crystal  symmetry  functional  incompressibility [GPa]
TaNbN2  #44  DFT (PBE)  326